Simulation summary

1. SiO<sub>2</sub> (10-10) (P3<sub>2</sub>21) with a MoC (11-20) (P-6m2) overlayer: r²SCAN+rVV10 with HSE06 band edges (remark: this method failed a lab check: a barrier's change between two metals on one substrate) n-type Schottky barrier 3.13 eV, p-type Schottky barrier 4.73 eV
2. film of PdTe<sub>2</sub> on GaSb (110): r²SCAN with HSE06 band edges (remark: this method failed its lab check) n-type Schottky barrier 0.26 eV, p-type Schottky barrier 0.28 eV
3. CaAgAs (10-10) (P-62m) with a TaN (100) (Fm-3m) overlayer: r²SCAN+rVV10 with HSE06 band edges (remark: this method failed a lab check: a barrier's change between two metals on one substrate) n-type Schottky barrier 0.16 eV, p-type Schottky barrier -0.10 eV
4. ML PbI<sub>2</sub>/Al (111) interface: r²SCAN+rVV10 with HSE06 band edges (remark: this method failed a lab check: a barrier's change between two contacts, against spectra) n-type Schottky barrier -0.192 eV
5. ML BiOBr/W (110) interface: r²SCAN+rVV10 with HSE06 band edges (remark: this method failed a lab check: a barrier's change between two contacts, against spectra) n-type Schottky barrier -0.648 eV
6. monolayer Bi2Te3 on NiAl(110): r²SCAN+rVV10 with HSE06 band edges (remark: the sheet didn't stay whole; this method failed a lab check: a barrier's change between two contacts, against spectra) n-type Schottky barrier -0.813 eV, p-type Schottky barrier 1.25 eV
7. a-Ti<sub>0.8</sub>Hf<sub>0.2</sub>O<sub>2</sub>/ML MoS<sub>2</sub>: r²SCAN with hybrid band edges (remark: a learned potential made the glass; this method failed its lab check) conduction band offset (Ti<sub>0.8</sub>Hf<sub>0.2</sub>O<sub>2</sub> relative to MoS<sub>2</sub>) 0.582 eV
8. RbI (100) (Fm-3m) with a TaP (001) (I4<sub>1</sub>md) overlayer: r²SCAN+rVV10 with HSE06 band edges (remark: this method failed a lab check: a barrier's change between two metals on one substrate) n-type Schottky barrier 2.71 eV, p-type Schottky barrier 1.90 eV
9. GeSb<sub>2</sub>Te<sub>4</sub> (0001) (R-3m) with a PrHg (110) (Pm-3m) overlayer: r²SCAN+rVV10 with HSE06 band edges (remark: this method failed a lab check: a barrier's change between two metals on one substrate; 4f levels left out) n-type Schottky barrier -0.09 eV, p-type Schottky barrier 0.21 eV
10. ML PbI<sub>2</sub>/VS<sub>2</sub> interface: r²SCAN+rVV10 with HSE06 band edges (remark: this method failed a lab check: a barrier's change between two contacts, against spectra) n-type Schottky barrier 1.184 eV
11. interface between Cu (111) and LiGaO<sub>2</sub> (100): r²SCAN+rVV10 with HSE06 band edges n-type Schottky barrier 1.97 eV
12. GeO<sub>2</sub> (10-10) (P3<sub>1</sub>21) with a HfGe<sub>2</sub> (001) (Cmcm) overlayer: r²SCAN+rVV10 with HSE06 band edges (remark: this method failed a lab check: a barrier's change between two metals on one substrate) n-type Schottky barrier 1.52 eV, p-type Schottky barrier 3.91 eV
13. Pm-3m TiTc(100) on Cm B4C(010): r²SCAN+rVV10 with HSE06 band edges (remark: this method failed a lab check: a barrier's change between two metals on one substrate) n-type Schottky barrier 2.35 eV, p-type Schottky barrier 1.43 eV
14. film of Cr on CdZnTe<sub>2</sub> (001): r²SCAN with HSE06 band edges (remark: this method failed a lab check: a barrier's change between two contacts on one III–V crystal; this method failed a lab check: a barrier's change between two nitrides or other such compounds on Si or Ge) n-type Schottky barrier 0.62 eV, p-type Schottky barrier 0.85 eV
15. Bi<sub>2</sub>O<sub>3</sub> (010) (P2<sub>1</sub>/c) with an Ag (100) (Fm-3m) overlayer: r²SCAN+rVV10 with HSE06 band edges (remark: this method failed a lab check: a barrier's change between two metals on one substrate) n-type Schottky barrier 0.74 eV
16. ML BiOI/Sb (01-12) interface: r²SCAN+rVV10 with HSE06 band edges (remark: this method failed a lab check: a barrier's change between two contacts, against spectra) n-type Schottky barrier -0.374 eV
17. film of Co<sub>2</sub>P on ZnO (000-1): r²SCAN with HSE06 band edges (remark: this method failed its lab check) n-type Schottky barrier -0.06 eV
18. BiS<sub>2</sub> (10-1) (C2/m) with a VNi<sub>3</sub> (101) (I4/mmm) overlayer: r²SCAN+rVV10 with HSE06 band edges (remark: this method failed a lab check: a barrier's change between two metals on one substrate) n-type Schottky barrier 0.68 eV
19. interface between CoAl (110) and LiGaO<sub>2</sub> (100): r²SCAN+rVV10 with HSE06 band edges n-type Schottky barrier 1.47 eV
20. monolayer BiOI on Au(111): r²SCAN+rVV10 with HSE06 band edges (remark: this method failed a lab check: a barrier's change between two contacts, against spectra) n-type Schottky barrier -0.328 eV
21. monolayer Bi2Se3 on Pd(111): r²SCAN+rVV10 with HSE06 band edges (remark: the sheet didn't stay whole; this method failed a lab check: a barrier's change between two contacts, against spectra) n-type Schottky barrier -0.567 eV, p-type Schottky barrier 1.339 eV
22. ML Bi<sub>2</sub>Te<sub>3</sub>/Os (0001) interface: r²SCAN+rVV10 with HSE06 band edges (remark: the sheet didn't stay whole; this method failed a lab check: a barrier's change between two contacts, against spectra) n-type Schottky barrier -0.887 eV, p-type Schottky barrier 1.325 eV
23. ML PbI<sub>2</sub>/Sn (101) interface: r²SCAN+rVV10 with HSE06 band edges (remark: this method failed a lab check: a barrier's change between two contacts, against spectra) n-type Schottky barrier -0.21 eV
24. film of Ta on CdZnTe<sub>2</sub> (001): r²SCAN with HSE06 band edges (remark: this method failed a lab check: a barrier's change between two contacts on one III–V crystal; this method failed a lab check: a barrier's change between two nitrides or other such compounds on Si or Ge) n-type Schottky barrier 0.88 eV, p-type Schottky barrier 0.59 eV